[r2SCAN0] SiO2 (space group Pn-3m): ΔEf = -2.8 eV per atom [measured: SiO2 (low quartz (α-quartz), P3121): formation enthalpy -910.9 kJ/mol (298 K)]
[r2SCAN meta-GGA] Fe8Sn (space group R-3): ΔEf = 0.0 eV per atom